HSE06 hybrid DFT predicts that Fe3CoMn2 (#12) (+1.6% equibiaxial strain in (001), other strain components zero) has a calculated band gap of 0.00 eV.

DFT (PBEsol) predicts that Mg2ZrGeO6 (R3) has an elastic Debye temperature of 679.8 K.